Task: estimate the PBEsol result for a F-for-O substitution (site 5 of 8) in MoNbO₈V [Cm] (6.25% F) (remark: doubtful).
Answer: net spin magnetisation per cell 0.389 μ_B and maximum site-projected spin moment 0.114 μ_B

Task: estimate the r2SCAN result for a neutral Ga vacancy in Ga2Al2SbPAs2 [Fmm2] (32-atom cell) (remark: doubtful: the moment doesn't fit the electron count, so bands are partly filled on this k-mesh).
Answer: net spin magnetisation per cell 0.525 μ_B and maximum site-projected spin moment 0.109 μ_B

Task: estimate the vdW-DF-C09 result for a Cd-for-Ga substitution in GaIn₃SSe₃ [P3m1] (1 in 4) (remark: doubtful).
Answer: net spin magnetisation per cell 0.000 μ_B and maximum site-projected spin moment 0.000 μ_B

Task: estimate the PBEsol result for neutral interstitial As in As₄CaMgZn₄ [P1̄] (30-atom cell) (remark: doubtful).
Answer: net spin magnetisation per cell 0.377 μ_B and maximum site-projected spin moment 0.057 μ_B

Q: What does PBE give for the neutral Ba vacancy in cotunnite-type BaCl₂ (24-atom cell)?
A: The net spin magnetisation per cell is 1.998 μ_B.

Task: estimate the r2SCAN result for a neutral Na vacancy in O3-type NaCrS2 [R-3m] (28-atom cell).
Answer: net spin magnetisation per cell 20 μ_B and maximum site-projected spin moment 2.792 μ_B

Q: What does PBE+D3(BJ) give for a Ta-for-Hf substitution (site 2 of 2) in Hf₂S₈SnZr [P2/m] (1 in 4) (remark: doubtful)?
A: The net spin magnetisation per cell is 0.237 μ_B and the maximum site-projected spin moment is 0.103 μ_B.

Task: estimate the r2SCAN result for a neutral In-on-P antisite in Al₂As₂InP [P3m1] (54-atom cell) (remark: doubtful).
Answer: net spin magnetisation per cell 0.500 μ_B and maximum site-projected spin moment 0.035 μ_B

Task: estimate the PBEsol result for a Ga-for-Mg substitution in Lu₂MgS₄ [I4₁/amd] (1 in 4) (remark: doubtful).
Answer: net spin magnetisation per cell 0.087 μ_B and maximum site-projected spin moment 0.020 μ_B

Q: What does PBEsol give for an In-for-Sn substitution in KO₃RbSn₂ [R3̄m] (1 in 8) (remark: doubtful)?
A: The net spin magnetisation per cell is 0.407 μ_B and the maximum site-projected spin moment is 0.081 μ_B.

Q: What does LDA give for the neutral Mo vacancy in molybdenite (MoS₂) [P6₃/mmc] (24-atom cell) (remark: doubtful)?
A: The net spin magnetisation per cell is 0.002 μ_B.

Q: What does PBE give for a Ta-for-Hf substitution in HfO₂ [P4₂/nmc] (1 in 8)?
A: The net spin magnetisation per cell is 1 μ_B and the maximum site-projected spin moment is 0.369 μ_B.

Task: estimate the r²SCAN+D3(BJ) result for the neutral Si vacancy in ordered Sn₀.₇₅Si₀.₂₅C [P4̄3m] (32-atom cell).
Answer: net spin magnetisation per cell 3.993 μ_B and maximum site-projected spin moment 0.260 μ_B

Q: What does vdW-DF-C09 give for a Nb-for-Hf substitution in HfO₈SiZr₂ [Cmmm] (1 in 4)?
A: The net spin magnetisation per cell is 1 μ_B and the maximum site-projected spin moment is 0.747 μ_B.

Task: estimate the PBE0 result for a C-for-P substitution (site 3 of 6) in Al₅InP₆ [P3m1] (4.17% C) (remark: doubtful).
Answer: net spin magnetisation per cell 0.000 μ_B and maximum site-projected spin moment 0.000 μ_B

Q: What does PBE give for a neutral Ge vacancy in Ni6GeSi [P4/mmm] (32-atom cell)?
A: The net spin magnetisation per cell is 3.501 μ_B and the maximum site-projected spin moment is 0.179 μ_B.

Q: What does LDA give for a Pb-for-Ga substitution in Ga₂S₂Te [I4₁md] (1 in 12)?
A: The net spin magnetisation per cell is 0.995 μ_B and the maximum site-projected spin moment is 0.413 μ_B.

Q: What does PBE+D3(BJ) give for Sb substituting for S (site 4 of 7) in W2Mo2S7Se [Cm] (1 in 14) (remark: doubtful: the moment doesn't fit the electron count, so bands are partly filled on this k-mesh)?
A: The net spin magnetisation per cell is 0.629 μ_B and the maximum site-projected spin moment is 0.077 μ_B.

Task: estimate the PBEsol result for the neutral Ca vacancy in CaS [R3̄m] (under +1.2% of biaxial strain in the (111) plane, 32-atom cell) (remark: doubtful: the moment doesn't fit the electron count, so bands are partly filled on this k-mesh).
Answer: net spin magnetisation per cell 1.339 μ_B and maximum site-projected spin moment 0.165 μ_B

Q: What does PBE+D3 give for a Si-for-As substitution in ordered GaP₀.₇₅As₀.₂₅ [R3̄m] (1 in 4) (remark: doubtful)?
A: The net spin magnetisation per cell is 0.001 μ_B and the maximum site-projected spin moment is 0.000 μ_B.

Task: estimate the PBEsol result for a S-for-Cl substitution in Cl₄Li₂Zn [I4₁/amd] (1 in 16) (remark: doubtful).
Answer: net spin magnetisation per cell 1 μ_B and maximum site-projected spin moment 0.417 μ_B

Q: What does r²SCAN+rVV10 give for a neutral Fe-on-Cr antisite in CrFeO₃ [R3̄] (40-atom cell)?
A: The net spin magnetisation per cell is 14 μ_B and the maximum site-projected spin moment is 3.773 μ_B.

Task: estimate the PBEsol result for Sn substituting for P in cristobalite-type BPO4 [I-4] (1 in 5).
Answer: net spin magnetisation per cell 1 μ_B and maximum site-projected spin moment 0.099 μ_B

Q: What does AM05 give for the neutral P vacancy in Al₃As₂P [P3m1] (24-atom cell) (remark: doubtful: the moment doesn't fit the electron count, so bands are partly filled on this k-mesh)?
A: The net spin magnetisation per cell is 0.776 μ_B and the maximum site-projected spin moment is 0.041 μ_B.